| compound | functional | remark | VFE of Mo [eV] | E^f_SIA (Mo) [eV] |
|---|---|---|---|---|
| Mo self-diffusion along the Σ5 (001) twist grain boundary in bcc Mo | DFT (PBEsol) | the same calculation in r2SCAN missed its lab check | 1.48 | 2.05 |